With PBEsol, we obtain for cubic Si7C [P-43m] a volume of 17.2 Å^3/atom. Calculations on monoclinic Ge2SnSi3N8 [Pm] with HSE06@PBE yield a calculated band gap of 3.90 eV. With PBE, we obtain for the (110) surface plane of zinc blende aluminum monophosphide (3.9 Å film) an avg. NN distance rNN of 2.300 Å, a slab thickness between the outermost nuclei of 2.300 Å and a shortest interatomic distance of 2.300 Å. With PBEsol, we obtain for the (110) surface of CuAlTe2 [I-42d] (6.4 Å film) an ionization energy of 5.12 eV.